monoclinic Hf2Ta4VW6 [No. 8]
functional: r²SCAN
ρ_calc: 16.17 g/cm^3
energy relative to the most stable decomposition products: 62 meV/atom
E_coh: 7.53 eV per atom
N(E_F): 0.54 per eV per atom